Task: estimate the r²SCAN molecular dynamics result for the recoil ejection of HfF from the surface of rearranged form of amorphous HfO2 with F, then modified (added HF: 1.7 per nm²) (12.23 eV kick of the HfF group as a whole away from the surface along its normal, attached through 4 Hf-F and 1 Hf-O bonds, Hf 1.84 Å below the topmost atom, 1.19 nm² cell at 0 K, one trajectory) (remark: may be off, as the trajectory didn't conserve energy well; a learned potential made the glass).
Answer: ΔE_pot at 16.3 fs 1.77 eV, ΔE_pot at 32.8 fs 3.97 eV, ΔE_pot at 56.8 fs 4.65 eV, ΔE_pot at 92.8 fs 5.05 eV, ΔE_pot at 127.3 fs 6.63 eV and ΔE_pot at 157.3 fs 5.84 eV

Q: What does r²SCAN molecular dynamics give for the recoil ejection of SiO3 from the surface of β-Si3N4 (10-10), starting from the bare surface, with 3 O in place of 2 N at 3.0 per nm² (collective outward surface-normal recoil of 27.13 eV on SiO3 with its co-shared ligands, 1 Si-N and 3 O-Si substrate bonds, Si 1.04 Å below the highest atom, 1.32 nm² cell, 0 K, one trajectory)?
A: The ΔE_pot at 6.58 fs is 3.71 eV, the ΔE_pot at 13.52 fs is 8.74 eV, the ΔE_pot at 22.25 fs is 12.47 eV, the ΔE_pot at 31.61 fs is 14.19 eV, the ΔE_pot at 42.15 fs is 14.60 eV and the ΔE_pot at 52.75 fs is 15.10 eV.